First-principles data

PBEsol ΔSCF on r2SCAN+rVV10 geometries run on am-HfO2 with a surface F concentration of 6.7 at./nm², surface Hf atom (bonded to 6 O, and to F of the adsorbate; 4.0 Å below the adsorbate-free surface's top heavy atom) beside reacted ClF3 (split into ClF2 (on Hf) and F (on Hf)), adsorption density 0.84 nm⁻² (remark: its lab check passed, but had no case like this; one small patch, and a learned potential made the glass; the surface is metastable, as it has a lower form; its calibration, in a metal, may not carry over; other products may be lower; less sure for a transition metal in a compound) finished: BE(Hf 4f7/2) relative to E_vac of the surface prior to adsorption (single-line experimental calibration) = 21.55 eV